LiVO2 in R-3m / PBEsol / density of states within about 0.2 eV of the Fermi level: 0.530 states/eV per atom / mean Fermi velocity: 2.887 10⁵ m/s
GePb2Sn3 in Imm2, #44 / r2SCAN / density of states within about 0.2 eV of the Fermi level: 0.157 states/eV per atom